Computed values

[r2SCAN+rVV10] CdCsLuTe₃ in Cmcm: phonon cutoff frequency = 178 1/cm, highest zone-center longitudinal optical phonon frequency = 178 1/cm, average phonon frequency = 89 1/cm, TD derived from the average phonon frequency = 171 K, largest gap in the phonon spectrum = 0 1/cm, zero-point energy = 16.6 meV per atom
[DFT (r2SCAN)] Ag₄HgS₇Si₂ in Cc: 44 component of the elastic stiffness tensor in Voigt notation = 14.8 GPa, 55 component of the elastic stiffness tensor in Voigt notation = 15.0 GPa, 66 component of the elastic stiffness tensor in Voigt notation = 11.4 GPa, 15 component of the elastic stiffness tensor in Voigt notation = 6.6 GPa, 25 component of the elastic stiffness tensor in Voigt notation = 1.7 GPa, 35 component of the elastic stiffness tensor in Voigt notation = 4.6 GPa